Calculated properties

Bis(cyclopentadienyl)dimethylhafnium adsorbed on a full inhibitor layer of bis(dimethylamino)dimethylsilane (bound by SiMe2(NMe2)2 → SiC4H12N* + C2H6N*; 1.3 per nm²), less one molecule per cell, on clean (110) facet of W (surface cell area 1.48 nm²) was studied in r2SCAN+rVV10 (remark: not checked against measurements), where its adsorption energy for molecular (undissociated) adsorption, negative if favourable equals -1.92 eV.

(cyclopentadienyl)tris(dimethylamido)hafnium adsorbed on a full inhibitor layer of butanoic acid (bound by nPrCOOH + OH* → C4H7O2* + H2O; 3.4 per nm²), less one molecule per cell, on amorphous SiO2 surface bearing 4.1 OH groups per nm² (surface cell area 1.45 nm²) was studied in r2SCAN+rVV10 (remark: not checked against measurements; one patch of a glass that a learned potential made; the slab has a lower form), where its adsorption energy for molecular (undissociated) adsorption, negative if favourable equals -1.21 eV.

MoO2Br2 adsorbed on AlN(0001) with three NH2 and one NH3 per four surface Al atoms (surface cell area 1.00 nm²) was studied in HSE06-D3(BJ)//r2SCAN+rVV10 (remark: not checked against measurements; includes a surface proton's move; the polar slab has an unscreened field), where its adsorption energy for molecular (undissociated) adsorption, negative if favourable equals -1.14 eV.

Tetrakis(tert-butoxo)hafnium adsorbed on a full inhibitor layer of trimethoxy(propyl)silane (bound by Si(nPr)(OMe)3 + H* → SiC5H13O2* + CH4O; 2.5 per nm²), less one molecule per cell, on amorphous HfO2 surface bearing 6.7 OH groups per nm² (surface cell area 1.19 nm²) was studied in ωB97M-V//r2SCAN+rVV10 (remark: not checked against measurements; crowded by its periodic images; one patch of a glass that a learned potential made), where its adsorption energy for molecular (undissociated) adsorption, negative if favourable equals -1.29 eV.

Within optB88-vdW//r2SCAN+rVV10, Mo(CO)6 adsorbed on clean (111) facet of Pt (surface cell area 1.07 nm²) (remark: not checked against measurements; a lower, reacted state exists; its electronic state is in doubt) is found to have an adsorption energy for molecular (undissociated) adsorption, negative if favourable of -2.15 eV.

Within r2SCAN+rVV10, tetrakis(ethylmethylamido)hafnium adsorbed on a full inhibitor layer of acetylacetone (enol) (bound by Hacac → C5H7O2* + ½ H2; 2.7 per nm²), less one molecule per cell, on clean (111) facet of Cu (surface cell area 1.48 nm²) (remark: not checked against measurements) is found to have an adsorption energy for molecular (undissociated) adsorption, negative if favourable of -1.17 eV.

Butanal adsorbed on amorphous TiO2 surface bearing 4.1 OH groups per nm² (surface cell area 1.46 nm²) was studied in ωB97M-V//r2SCAN+rVV10 (remark: not checked against measurements; one patch of a glass that a learned potential made), where its adsorption energy for molecular (undissociated) adsorption, negative if favourable equals -1.24 eV.

(cyclopentadienyl)indium adsorbed on bare TiN(100) slab (surface cell area 1.16 nm²) was studied in optB88-vdW//r2SCAN+rVV10 (remark: not checked against measurements; its electronic state is in doubt), where its adsorption energy for molecular (undissociated) adsorption, negative if favourable equals -0.79 eV.

Within r2SCAN+rVV10, dicarbonyl(cyclopentadienyl)cobalt adsorbed on amorphous Si3N4 with surface densities of 4.3 NH2 and 4.3 NH per nm² (surface cell area 1.16 nm²) (remark: not checked against measurements; one patch of a glass that a learned potential made; the slab has a lower form) is found to have an adsorption energy for molecular (undissociated) adsorption, negative if favourable of -0.75 eV.

GeH4 adsorbed on Si0.5Ge0.5(100)-(2×1), with one Cl on each dimer atom (1.22 nm² cell) was studied in HSE06-D3(BJ)//r2SCAN+rVV10 (remark: not checked against measurements; one random arrangement of the alloy), where its adsorption energy for molecular (undissociated) adsorption, negative if favourable equals -0.19 eV.

MoF6 adsorbed on bare TiC(100) (1.21 nm² cell) was studied in optB88-vdW//r2SCAN+rVV10 (remark: not checked against measurements), where its adsorption energy for molecular (undissociated) adsorption, negative if favourable equals -2.64 eV.

(1,3-cyclohexadiene)(p-cymene)ruthenium adsorbed on a full inhibitor layer of (dimethylamino)trimethylsilane (bound by SiMe3(NMe2) → SiC5H14N* + ½ H2; 1.9 per nm²) on clean (0001) facet of Ru (surface cell area 1.57 nm²) was studied in r2SCAN+rVV10 (remark: not checked against measurements), where its adsorption energy for molecular (undissociated) adsorption, negative if favourable equals -0.58 eV.

Tricarbonyl(cycloheptatriene)molybdenum adsorbed on a full inhibitor layer of butanal (bound by butanal → C4H7O* + ½ H2; 5.9 per nm²), less one molecule per cell, on clean (110) facet of Mo (surface cell area 1.54 nm²) was studied in rev-vdW-DF2//r2SCAN+rVV10 (remark: not checked against measurements), where its adsorption energy for molecular (undissociated) adsorption, negative if favourable equals -0.54 eV.

Within rev-vdW-DF2//r2SCAN+rVV10, tetrakis(dimethylamido)hafnium adsorbed on a full inhibitor layer of ethanol (bound by EtOH + OH* → C2H5O* + H2O; 5.6 per nm²) on Cu2O(100) with 5.6 bridging OH per nm² (a model of copper's native oxide) (1.43 nm² cell) (remark: not checked against measurements) is found to have an adsorption energy for molecular (undissociated) adsorption, negative if favourable of -0.52 eV.

Within rev-vdW-DF2//r2SCAN+rVV10, bis(ethylcyclopentadienyl)ruthenium adsorbed on a full inhibitor layer of acetylacetone (enol) (bound by Hacac + OH* → C5H7O2* + H2O; 3.0 per nm²), less one molecule per cell, on hydroxylated monoclinic ZrO2 (-111) surface with a bridging OH density of 4.5 nm⁻² (surface cell area 1.33 nm²) (remark: not checked against measurements; the reference layer relaxed to a lower form) is found to have an adsorption energy for molecular (undissociated) adsorption, negative if favourable of -0.74 eV.

Within optB88-vdW//r2SCAN+rVV10, MoF6 adsorbed on amorphous MoO3 with 4.1 OH/nm² (model of the native oxide on Mo) (surface cell area 1.46 nm²) (remark: not checked against measurements; one patch of a glass that a learned potential made) is found to have an adsorption energy for molecular (undissociated) adsorption, negative if favourable of -0.34 eV.